DFT results

We ran r2SCAN+rVV10 on Be at the Si position (site 2 of 2) in orthorhombic O2 Si1 (P212121) (Be doping level: 12.5%) and found that its net magnetic moment of the simulation cell (spin only) is 2 Bohr magnetons and its largest local magnetic moment (spin contribution) is 0.431 Bohr magnetons.
We ran r2SCAN on Bi substituting for Ti in anatase TiO2 (I41/amd) (1 in 10) and found that its net magnetic moment of the simulation cell (spin only) is 1 Bohr magnetons and its largest local magnetic moment (spin contribution) is 0.147 Bohr magnetons.
When Zn at the Li position in trigonal Cr1 F1 Li2 O2 (P-3m1) (1-in-8 replacement) is calculated with r2SCAN+rVV10 (remark: not the ground state), the net magnetic moment of the simulation cell (spin only) is 11 Bohr magnetons and the largest local magnetic moment (spin contribution) is 2.393 Bohr magnetons.
We ran r2SCAN+D3(BJ) on a neutral Cl vacancy in triclinic As2 Cl2 Hg3 (P-1) (supercell of 35 atoms) (remark: doubtful) and found that its net magnetic moment of the simulation cell (spin only) is 1 Bohr magnetons and its largest local magnetic moment (spin contribution) is 0.409 Bohr magnetons.
We ran v2-sregTM on Lu substituting for Hf (8-fold site) in Hf3GeO8 (I-42m) (1 in 12) (remark: doubtful: the moment doesn't fit the electron count, so bands are partly filled on this k-mesh) and found that its net magnetic moment of the simulation cell (spin only) is 0.833 Bohr magnetons and its largest local magnetic moment (spin contribution) is 0.056 Bohr magnetons.
When a neutral F vacancy (2-fold site) in tetragonal Cs1 F5 Pb2 (I4/mmm) (supercell of 32 atoms) is calculated with PBEsol, the net magnetic moment of the simulation cell (spin only) is 1 Bohr magnetons.
When Mn substituting for Ca in CaGe2O5 (Pbam) (1 in 4) is calculated with PBEsol, the net magnetic moment of the simulation cell (spin only) is 5 Bohr magnetons and the largest local magnetic moment (spin contribution) is 4.358 Bohr magnetons.
We ran HLE16 on Fe substituting for Ga in wurtzite GaP (P63mc) (1 in 18) and found that its net magnetic moment of the simulation cell (spin only) is 5.002 Bohr magnetons and its largest local magnetic moment (spin contribution) is 3.558 Bohr magnetons.
We ran mBEEF on Nb at the Si position in akimotoite (MgSiO3) (R-3) (1-in-8 replacement) and found that its net magnetic moment of the simulation cell (spin only) is 0.999 Bohr magnetons and its largest local magnetic moment (spin contribution) is 0.762 Bohr magnetons.
We ran HSE06 on Ga at the Ge position in tetragonal Cl4 Cs2 F2 Ge1 (I4/mmm) (1-in-4 replacement) (remark: doubtful) and found that its net magnetic moment of the simulation cell (spin only) is 1 Bohr magnetons.
We ran mBJ on the neutral Ta self-interstitial in rhombohedral F6 Ta1 Tl1 (R-3m) (supercell of 24 atoms) and found that its net magnetic moment of the simulation cell (spin only) is 1 Bohr magnetons and its largest local magnetic moment (spin contribution) is 0.476 Bohr magnetons.
When the neutral Sn self-interstitial in rhombohedral S8 Sn3 Ti1 (R-3m) (supercell of 24 atoms) is calculated with optB88-vdW (remark: doubtful), the net magnetic moment of the simulation cell (spin only) is 0.188 Bohr magnetons and the largest local magnetic moment (spin contribution) is 0.074 Bohr magnetons.
We ran r2SCAN on the neutral O self-interstitial in trigonal Cu1 I1 O6 Sr1 (P312) (supercell of 27 atoms) (remark: doubtful: two programs disagree under PBEsol) and found that its net magnetic moment of the simulation cell (spin only) is 6 Bohr magnetons and its largest local magnetic moment (spin contribution) is 1.019 Bohr magnetons.
We ran r2SCAN on Ag at the Sr position in monoclinic Al4 O7 Sr1 (C2/c) (1-in-4 replacement) and found that its net magnetic moment of the simulation cell (spin only) is 1 Bohr magnetons and its largest local magnetic moment (spin contribution) is 0.467 Bohr magnetons.
When Cu at the Mn position in tetragonal Mn1 Ni2 Pt1 (I-4m2) (1-in-8 replacement) is calculated with PBEsol (remark: doubtful), the net magnetic moment of the simulation cell (spin only) is 0.939 Bohr magnetons.
We ran LDA on a neutral H vacancy (site 1 of 2) in monoclinic H3 Li1 O2 (C2/m) (supercell of 48 atoms) and found that its net magnetic moment of the simulation cell (spin only) is 1 Bohr magnetons and its largest local magnetic moment (spin contribution) is 0.224 Bohr magnetons.